Simulation summary

Mg₃PtCu₂ (space group P3̄m1)
functional: r2SCAN meta-GGA
states at the Fermi level: 0.31 per eV per atom

Sr₂SnBiP (space group P2₁/m)
functional: r2SCAN+rVV10
elastic constant (C44): 20.3 GPa
elastic constant (C55): 12.8 GPa
elastic constant (C66): 8.8 GPa
elastic constant (C15): 6.6 GPa
elastic constant (C25): -0.8 GPa
elastic constant (C35): 0.2 GPa

C₁₁H₁₈CdO₁₀ (space group P1̄)
functional: r2SCAN+rVV10
shear modulus: 7.9 GPa
Young's modulus: 21.3 GPa
Poisson ratio: 0.34
density: 1.97 g/cm³
hydrostatic bulk modulus: 17.6 GPa
universal anisotropy index: 3.9

K2PdBrCl3 (space group Amm2)
functional: r2SCAN+rVV10 shifted to the HSE06 gap
refractive index at 589 nm (along a): 1.64
refractive index at 589 nm (along b): 1.88
refractive index at 589 nm (along c): 1.93